First-principles data

BaBeAs2 [I4/mmm] by r²SCAN+rVV10 -> atomic volume 22.5 A^3/atom
Ca-Pd-Pb compound CaPdPb [P-62m, #189] by r2SCAN -> net magnetization 0.00 Bohr magnetons per atom
MgLi2GeO4 [C2/m, #12] by PBEsol -> mass density 4.16 g cm⁻³
AlGeTe [R-3m, #166] by r²SCAN+rVV10, averaged at 300 K -> mean hole effective mass m_h* 0.35 mₑ
lithium cerium silicide (Li4CeSi2) [R-3m, #166] by HSE06 -> calculated min. direct gap 0.86 eV
magnesium indium tin phosphide (MgIn2SnP4) [Pmn21, #31] by HSE06 -> calculated min. direct gap 1.87 eV
indium gallium sulfide (InGaS3) [R3m, #160] by G0W0@r²SCAN (with r²SCAN's spin-orbit coupling added) -> smallest direct bandgap in single-shot GW (G₀W₀) with spin–orbit effects 2.76 eV, calculated ΔE_g (direct minus fundamental, SOC-corrected G0W0) 0.15 eV
magnesium osmium hydride (Mg2OsH6) [Fm-3m, #225] by r2SCAN -> highest Γ-point phonon frequency without LO–TO splitting 2151 cm⁻¹, minimum optical vibrational frequency -117 cm⁻¹
Mo3Se2S4 [P-62m] by r²SCAN+rVV10 -> calculated energy gap 1.29 eV
silver cadmium indium selenide (AgCd2InSe4) [Pmn21, #31], temperature: 300, carriers: electrons, doping: 19 by r²SCAN's bands with HSE06's correction to the gap (without spin-orbit coupling) -> calculated bandgap used in the calculation 1.30 eV
potassium titanium oxide (K2Ti6O13) [C2/m, #12] by r²SCAN, on the structure from HSE06, of the electrons alone, at long wavelengths -> r2SCAN refractive index 1.911, r2SCAN birefringence 0.456
LiGeTaO5 [Cc, #9] by r2SCAN -> enthalpy of formation -2.52 eV atom⁻¹
SrBeSiO4 [I-4] by HSE06 -> calculated energy gap 6.87 eV
calcium osmium phosphide (CaOs2P2) [I4/mmm, #139] by PBEsol -> phonon-limited resistivity along the most conductive direction at room temperature 17.76 μΩ-cm, ratio of the largest to the smallest principal resistivity 1.32, phonon-limited electrical resistivity at 77 K from the Ziman formula 3.12 μΩ-cm, temperature coefficient of resistivity (TCR) due to electron-phonon scattering at room temperature 0.38 % per K, electron mean free time in the Drude model at room temperature 14.3 fs, unscreened plasma energy ħω_p calculated with the PBEsol functional 4.01 eV
K-Na-Sr-Bi compound K3NaSr4Bi4 [P-3m1, #164] by r2SCAN -> atomic volume 36.3 A^3/atom
Cd2B5O9At·H2O [P1, #1] by r2SCAN -> enthalpy of formation -2.00 eV atom⁻¹